Simulation summary

| crystal | symmetry | system | theory | remark | ²⁹Si principal hyperfine coupling constant (smallest in magnitude) [MHz] | median-magnitude eigenvalue of A(²⁹Si) [MHz] | largest-magnitude principal value of the ²⁹Si hyperfine tensor [MHz] |
|---|---|---|---|---|---|---|---|
| 4H-carborundum | #186 | (Mg_{Si}–Fᵢ) defect complex, 4H polytype, charge +1, spin 1, on the quasi-cubic site of Si, about Cs symmetry, nucleus: Si with 4 C at 1.85 to 1.95 Å and 1 Mg at 2.58 Å, 1.87 Å from the atom with the most spin, mean of 2 alike | HSE06 | the isotropic part lacks core polarization | 12.6 | 14.1 | 14.7 |